At the PET-OMAD-S (machine-learned potential) level, CaGaLi2 in Fm-3m, No. 225 shows a lowest zone-center optical phonon frequency (negative if imaginary) of 128.9 1/cm.
At the vdW-DF3-opt1 level, Bi4SSc6Se in C2, No. 5 shows a computed VBM–CBM gap of 0.00 eV.
At the optPBE-vdW level, Br4MnRb2 in Fmmm, No. 69 (under uniaxial strain of +1% in the [001] direction) shows a net magnetic moment μ of 0.00 μB per atom.
According to DFT (PBEsol), mercury(II) molybdate in P2/c, No. 13 has a lowest zone-center optical phonon frequency (negative if imaginary) of 56.75 1/cm, an average high-frequency dielectric constant of 6.977, an E_onset (α = 10 μm⁻¹) of 2.400 eV, a refractive index n (λ = 589 nm) of 3.307, a k at 589 nm of 0.181 and a refractive index n (λ = 193 nm) of 1.748.
According to r2SCAN+rVV10, Br4Cl2Ge3 in P-3m1, No. 164 (+2.4% (0001) biaxial strain) has a cell volume per atom of 28.5 A^3/atom.
According to PET-OMat-S (machine-learned potential), AlCuNiPt in Pmmm, No. 47 has a formation energy from the elements of -0.56 eV atom⁻¹.
At the rVV10 level, C12H10Cl2CdN2O4 in P-1, No. 2 (remark: without LO-TO splitting) shows a highest Γ-point phonon frequency of 3124 1/cm.
According to HSE06+D3(BJ), C10H18Br2N4S2Sn in P-1 (remark: doubtful) has an effective mass of electrons of 2.43 m₀.